Calculated properties

* Al4P3N in Pm-3m, #221: HISS calculated band gap 0.00 eV
* Sc3S2 in R-3m, #166, +4.5% shear, axes [11-20] and [0001]: r²SCAN mean distance to the nearest neighbour 2.552 Å, shortest distance from S to its first shell of neighbours 2.552 Å, longest distance from S to its first shell of neighbours 2.631 Å